First-principles data

r2SCAN predicts that Ti2PdCu3 (C2/c) has a mean net atomic charge of Ti from Bader analysis of 1.24 e, a mean net atomic charge of Pd from Bader analysis of -1.05 e and a mean net atomic charge of Cu from Bader analysis of -0.48 e.

r2SCAN predicts that Pt2PdSn (P4/mmm, no. 123) has a mean net atomic charge of Pt from Bader analysis of -0.50 e, a mean net atomic charge of Pd from Bader analysis of -0.13 e and a mean net atomic charge of Sn from Bader analysis of 1.14 e.

r2SCAN predicts that Y2Ni2Si3 (Cmcm, no. 63) has a mean net atomic charge of Y from Bader analysis of 1.62 e, a mean net atomic charge of Ni from Bader analysis of -0.47 e and a mean net atomic charge of Si from Bader analysis of -0.77 e.

r2SCAN predicts that WCoNi (Imm2, no. 44) has a mean net atomic charge of W from Bader analysis of 0.63 e, a mean net atomic charge of Co from Bader analysis of -0.24 e and a mean net atomic charge of Ni from Bader analysis of -0.40 e.